LDA gives Co1 Sn1 (space group Pm3̄m) a mean density of states in a window of roughly ±0.2 eV centred on EF of 0.978 states/eV per atom, an average vF of 2.378 10⁵ m/s, a spin polarisation near the Fermi level of -63.45 % and a max. atomic spin moment ms of 0.668 μB.
PET-MAD-S 1.6 (machine-learned potential) predicts that Al4 Ge1 Sb2 Se1 (space group I4̄2m) has a bulk modulus B0 of 55 GPa.